supported Sb_3 cluster on SiC(0001) (4H polytype, one terminal H on every top Si site), putative global minimum, unreacted with the surface by DFT (PBEsol) (remark: the same calculation in r2SCAN+rVV10 missed its lab check) → binding energy per atom relative to free atoms (positive = bound) 2.09 eV
α-cristobalite SiO₂(101) surface with 4.9 single silanol groups per nm², band of the O-H stretch of weakly hydrogen-bonded OH bonded to Si (the higher in wavenumber of 2 such; 4 modes per cell), slab model with a cell area of 1.6 nm² by r²SCAN+rVV10 (remark: such values missed their lab check in r2SCAN+rVV10; rough for a hydrogen-bonded group) → anharmonic wavenumber estimated from a Morse potential 3579 1/cm
cubic indium oxide, Pd-on-In substitution (Pd_{In}), charge 0, spin 1/2, on the In site with 6 O at a mean 2.18 Å, about Ci symmetry, nucleus: In with 6 O at 2.14 to 2.24 Å, 3.35 Å from the atom with the most spin, mean of 2 alike, the lower in axial coupling's size of 2 such by DD-PBE0 on HSE06 geometries (remark: rough, as it's sensitive to the k-mesh; the isotropic part lacks core polarization) → isotropic part of the ¹¹⁵In hyperfine interaction -34.7 MHz, anisotropic ¹¹⁵In hyperfine interaction constant b (A∥ = a + 2b) 0.78 MHz
the reaction Rh(C2H4)2(acac)* → Rh(C2H4)2* + acac* on Rh(111) precovered with 11.4 Al per nm², 1.57 nm² cell, acac: acetylacetonate by optB88-vdW//rev-vdW-DF2 (remark: the same calculation in rev-vdW-DF2 missed its lab check on clean surfaces' barriers; the layer has a lower arrangement that the search missed; the surface itself rearranges; the search may have missed a lower arrangement of the layer; the clean surface's value is doubtful; it binds differently on the clean surface) → difference in gas-referenced transition-state energy between the covered and clean surfaces (covered − clean) -2.38 eV
fluorine in-diffusion at Nb(110), 1.6 F/nm², most stable site at depth ≤ 2.15 Å → most stable site at 2.15–4.3 Å depth by BEEF-vdW + harmonic transition-state theory on rescaled rev-vdW-DF2 geometries and vibrations (remark: not checked against measurements; a lower minimum on the outer side makes the barrier from there higher; almost no barrier, so only a formal rate) → decimal logarithm of the rate constant k in reciprocal seconds at 200 °C 12.7, decimal logarithm of the rate constant k in reciprocal seconds at 300 °C 12.7, decimal logarithm of the rate constant k in reciprocal seconds at 400 °C 12.7
amorphous In-Ga oxide (In:Ga = 1:5), O atom (bonded to 2 Ga; 1.76 Å from the defect) at interstitial H (charge +1; as a hydroxyl; nearest metals Ga at 2.5 Å, Ga at 2.6 Å, In at 2.7 Å, Ga at 3.2 Å and Ga at 3.4 Å) by HSE06 on r²SCAN geometries (remark: such values missed their lab check; a learned potential made the glass; includes a lasting rearrangement of the glass) → ¹⁷O NMR quadrupolar coupling parameter C_Q 4.90 MHz
SnS-type monolayer of Si₂STe (Si and S above, Si and Te below), relaxed from a polar initial structure by r2SCAN meta-GGA (remark: not checked against measurements; the polarization's branch is taken from another method; another form is lower than the polar one) → in-plane 2D polarization 576 pC/m, metal-ion effective charge averaged over its polar off-centering 4.4 e
single Au adatom on a free-standing pristine 1T-ZrS₂ monolayer by RPBE on r²SCAN+rVV10 geometries (remark: the same calculation in r2SCAN+rVV10 missed its lab check) → binding energy at the most stable site, relative to the free atom (positive = bound) 0.68 eV
PtCl₂(CO)₂ + Si₂Cl₆ → Pt(SiCl₃)Cl(CO)₂ + SiCl₄ (silylation, gas phase) by transition-state theory with Eckart tunneling on r²SCAN-D4//ωB97X-D3(BJ) (remark: not checked against measurements) → base-10 logarithm of the limiting high-pressure rate constant k_∞ in cm³ molecule⁻¹ s⁻¹ at 100 °C -43.5, base-10 logarithm of the limiting high-pressure rate constant k_∞ in cm³ molecule⁻¹ s⁻¹ at 200 °C -37.7, base-10 logarithm of the limiting high-pressure rate constant k_∞ in cm³ molecule⁻¹ s⁻¹ at 300 °C -33.8, base-10 logarithm of the limiting high-pressure rate constant k_∞ in cm³ molecule⁻¹ s⁻¹ at 400 °C -31.1
monoclinic hafnium oxide (space group P2₁/c), In–Cu defect pair (In_{Hf}–Cuᵢ), ground-state configuration in each charge state by HSE06 hybrid DFT (remark: not checked against measurements) → E(+/0) - E_VBM 2.83 eV, pressure coefficient of the (+1/0) transition level relative to the valence band maximum -1 meV/GPa, linear pressure coefficient of E_CBM − ε(+1/0) 2 meV/GPa
hafnon (hafnium silicate), B–F defect pair (B_{Si}–F_{O}), charge -1, spin 1/2, about Cs symmetry, nucleus: B with 3 O at 1.44 to 1.46 Å, part of the defect and with the most spin by HSE06 hybrid DFT (remark: this charge is never the stable one; in a test radical the isotropic part was over 25% off the all-electron value) → isotropic component of the boron-11 hyperfine interaction 180 MHz, A_dip(¹¹B) (A∥ = A_iso + 2A_dip) 27.3 MHz
InGaZnO4 (space group P2/m), Sn on Ga's site next to W on In's site, with its cations ordered, on the In site with 6 O neighbours at a mean 2.19 Å, net spin 1 μB at charge +3 and 2 μB at charge +2 by HSE06 hybrid DFT (remark: the same atoms are lower as another defect; the pair isn't bound at some charges; such values missed their lab check) → lattice relaxation energy in charge state +3, starting from the relaxed structure of charge state +2 0.94 eV, electron–phonon coupling strength (Huang–Rhys factor) in charge state +3, from the geometry of charge state +2 26, effective mode energy in charge state +3, one-dimensional +3/+2 configuration coordinate 31 meV, effective mode energy in charge state +2, one-dimensional +3/+2 configuration coordinate 30 meV, emission FWHM at 0 K for hole capture in charge state +2 0.45 eV